Calculated properties

compound, space group, method, hyperbolic window width [eV], ⟨ε_2^inter⟩ (800–2500 nm)
strontium nickel iridium arsenide (Sr3Ni4Ir2As6), #71, r²SCAN, 0.00, 27
intermetallic YPdGa2, #63, r²SCAN, 0.00, 28
intermetallic UCo5, #166, r²SCAN, 0.00, 55
scandium zirconium sulfide (ScZrS3), #188, r²SCAN, 0.73, 2.9
intermetallic Y2Cu2Ag, #65, r²SCAN, 0.00, 42
LaYPd4Ge2, P-6m2, r²SCAN, 0.00, 15
intermetallic La3Ni4In7, #12, r²SCAN, 0.00, 48
Ti3Ni2Zn3, P-62m, r²SCAN, 0.00, 39